compound	symmetry	functional	E_coh (DMC) [eV per atom]
Mg3SbP	R3c, #161	diffusion Monte Carlo on cohesion (with LDA's fixed nodes)	2.71